First-principles data

## Mg2MoN2F (space group No. 187)
r²SCAN results
density of states within about 0.2 eV of the Fermi level: 0.321 states/eV per atom

## ZrTa2WC4 (space group No. 65), +2% biaxial strain parallel to (010)
WC results
density of states within about 0.2 eV of the Fermi level: 0.315 states/eV per atom
energy relative to the unstrained cell: 21.56 meV/atom
mean in-plane stress, positive in tension: 14.76 GPa

## SrCu2O3 (space group No. 65)
LDA+U results
density of states within about 0.2 eV of the Fermi level: 0.313 states/eV per atom

## Mo3ReS8, nanosheet
GFN1-xTB (tight binding) results
density of states within about 0.2 eV of the Fermi level: 0.297 states/eV per atom

## Hf3Zr2N5 (space group R-3m), +1% uniaxial strain along [1-100]
r²SCAN results
density of states within about 0.2 eV of the Fermi level: 0.319 states/eV per atom
energy relative to the unstrained cell: 1.225 meV/atom
uniaxial stress, positive in tension: 3.555 GPa

## IrNiSi2 (space group No. 25)
optB88-vdW results
density of states within about 0.2 eV of the Fermi level: 0.281 states/eV per atom
mean Fermi velocity: 5.491 10⁵ m/s

## δ-niobium nitride
PW91 results
density of states within about 0.2 eV of the Fermi level: 0.481 states/eV per atom

## Ge2P2Te, nanosheet, isotropic in-plane strain of +1.2%
PW91 results
remark: doubtful
density of states within about 0.2 eV of the Fermi level: 0.400 states/eV per atom